Computed values

crystal  system  functional  remark  mean ΔE$_{rxn}$ from zero up to this coverage [eV]  interval-averaged reaction energy (coverage from 1.4/nm² to the current coverage) [eV]
initially bare Cu(110), after adsorbing 2.8 I per nm²  reaction 1/2 I2(g) → I(surface), 0.72 nm² cell  rev-vdW-DF2//r2SCAN+rVV10  r2SCAN+rVV10 missed its lab check  -1.97  -2.02